DFT results

Bi3 O9 Sb1 Ti1 (space group #4); r2SCAN meta-GGA; electron effective mass m* 2.70 mₑ
Tl2Tb2HfSe6 (space group C2/m); r²SCAN+rVV10; electron effective mass m* 0.73 mₑ
Cu1 F6 Ge1 (space group #14); r2SCAN meta-GGA; electron effective mass m* 12.00 mₑ
B1 O5 P1 Yb1 (space group #154); r2SCAN meta-GGA; electron effective mass m* 0.48 mₑ